Simulation summary

r2SCAN meta-GGA run on brookite titania, (010) surface, 9.2 Å thick film finished: E_surf = 1.2 J/m² [expt.: TiO2 (brookite, Pbca): mean surface energy 1 J/m² (calorimetry)]
BLYP run on MgYNi2Si2 (space group P-3m1, no. 164), (11-20) surface, 8.1 Å thick film finished: WF = 3.5 eV
r²SCAN+rVV10 run on MoRuNi (space group P2_1/m, no. 11), (010) surface, 6.3 Å thick film finished: DOS within ~0.2 eV of E_F = 1.232 states/eV per atom
r2SCAN meta-GGA run on CaAs2 (space group Pnma), Si substituting for As (7-fold site), 1 in 16 finished: a-axis lattice constant = 6.946 Å, unit-cell parameter b = 3.743 Å, cell parameter along the c axis = 10.65 Å, ⟨d_NN⟩ (dopant site, 2-fold coordination) = 2.420 Å, volume change per atom = -0.225 %
HSE06+D3(BJ) run on Li8TeS3 (space group Pm-3m), As substituting for Te, 1 in 4 finished: calculated widest band gap in the vicinity of the Fermi level = 2.766 eV, calculated occupied-unoccupied gap = 0.000 eV, total magnetic moment per cell = 1 μB, highest spin moment of any atom = 0.313 μB
DFT-LDA run on Ga3PAs2 (space group C2, no. 5), (100) surface, 11.8 Å thick film finished: E_vac − E_CBM = 4.3 eV
DFT-LDA run on Sn5Ge3Si4 (space group P3m1, no. 156), antimony-for-tin substitution (site 4 of 5), 6.67% Sb-doped finished: calculated occupied-unoccupied gap = 0.000 eV
DFT (PBEsol) run on Ti3Sn (space group Pm-3m, no. 221), bismuth-for-tin substitution, 1 in every 8 substituted finished: ΔE_sub = 0.8 eV
PBEsol+DMFT run on Mn2Si3Ge (space group Amm2, no. 38) finished: max. long-lived d moment (PM state) = 0.924 μB, largest instantaneous d-electron local moment = 1.988 μB
DFT (PBEsol) run on AmP (space group Fm-3m), (001) surface, 11.3 Å film finished: E_surf = 0.9 J/m²
HSEsol run on AgCuNiSn (space group Ama2, no. 40), (010) surface, 8.9 Å thick film finished: calculated bandgap energy = 0.0 eV
DFT (PBEsol) run on Ba2Pt3, (110)-oriented slab, around 7 angstroms thick, outermost platinum swapped out for nickel finished: DOS within ~0.2 eV of E_F = 0.577 states/eV per atom